Simulation summary

CdZrN$_2$ [P3m1], on the lattice of ZnZrN2 / GGA-PBEsol / m$_e$*: 0.42 m_0
RbY2TlSe4 [P-6m2] / GGA-PBEsol / m$_e$*: 0.65 m_0
BeMg$_3$Se$_2$Te$_2$ [Pmm2] / WC / m$_e$*: 0.20 m_0
K$_6$ZnCdH$_{10}$ [I-42m], +1% biaxial strain in the (001) plane / GGA-PBEsol / m$_e$*: 0.60 m_0
Mg$_3$Sn$_2$ZnO$_6$ [P4mm], at 3 GPa / r²SCAN / m$_e$*: 0.32 m_0
AgZnGaS3 [Cm], -1% biaxial strain in the (001) plane / GGA-PBEsol / m$_e$*: 0.14 m_0
KRbCs₄Sb₂ [No. 187] / r²SCAN / m$_e$*: 0.20 m_0
C$_6$Al$_2$Cl$_{10}$N$_2$S$_4$ [P-1] / rVV10 (remark: doubtful) / m$_e$*: 1.82 m_0
Nb$_2$GeO$_6$ [C2/c] / GGA-PBEsol / m$_e$*: 1.37 m_0
NaAlSe2 [I-42d], +1.6% uniaxial strain along [110] / SCAN+rVV10 / m$_e$*: 0.24 m_0
LaInS$_2$ [R-3m], +3% biaxial strain in the (0001) plane, other dimensions held / GGA-PBEsol (remark: doubtful) / m$_e$*: 0.84 m_0
AlGaTe$_2$ [Cm] / TM (remark: doubtful) / m$_e$*: 0.28 m_0
NaAg$_2$AlF$_6$ [Fm-3m] / r²SCAN / m$_e$*: 0.49 m_0
NaBaTiBiO6 [F-43m], +0.5% biaxial strain in the (001) plane / HSE06 (remark: doubtful) / m$_e$*: 0.35 m_0
CdHgZn$_4$S$_6$ [P3m1] / r²SCAN / m$_e$*: 0.18 m_0
Mg$_3$Zn$_4$Se$_7$ [R3m] / HSE06 / m$_e$*: 0.16 m_0
PbIn$_2$SnO$_6$ [R-3], at 6 GPa / TM / m$_e$*: 0.29 m_0
Lu$_2$S$_2$Te [Immm] / r²SCAN (remark: doubtful) / m$_e$*: 0.35 m_0
C18H12As4 [P-1] / BEEF-vdW (remark: doubtful: the cells may differ in a second way, such as a distortion that only some of them made, so their differences needn't come from the stated change) / m$_e$*: 0.75 m_0
SnGa$_4$S$_7$ [Pc], -1% biaxial strain in the (001) plane / GGA-PBEsol / m$_e$*: 0.38 m_0
Mg$_3$OSe$_2$ [Immm] / MS0 / m$_e$*: 0.22 m_0
K2NiF4-type dicalcium germanate, +1.5% biaxial strain in the (001) plane / HSE06 / m$_e$*: 0.41 m_0
MgCdZn$_2$S$_4$ [R3m], +1.5% biaxial strain in the (0001) plane, other dimensions held / r²SCAN / m$_e$*: 0.20 m_0
InGa3PSb3 [Amm2] / rSCAN (remark: doubtful: the gap is so narrow that the bands may be inverted) / m$_e$*: 0.03 m_0
SnO (stannous oxide) [Pca2$_1$] / LAK / m$_e$*: 0.48 m_0
LaNbS$_4$ [I4$_1$/a] / GGA-PBEsol (remark: doubtful) / m$_e$*: 1.41 m_0
C$_{12}$H$_{16}$CdN$_2$O$_8$ [C2/m], at 3 GPa / r2SCAN+D3(BJ)-ATM / m$_e$*: 1.73 m_0
C$_4$Se$_6$ [P2$_1$/c] / LDA / m$_e$*: 1.28 m_0
HfZr3Se12 [Cm], +1.5% uniaxial strain along [010] / r²SCAN (remark: doubtful) / m$_e$*: 0.46 m_0
Al$_2$TiO$_5$ (aluminium titanate) [Pnnm], on the lattice of Al2SiO5 / r²SCAN / m$_e$*: 2.12 m_0
Mg$_2$HgZnSeTe$_3$ [Amm2] / GLLB-SC / m$_e$*: 0.11 m_0
AsAt$_3$ [R-3] / r2SCAN+D3(BJ) (remark: doubtful) / m$_e$*: 0.31 m_0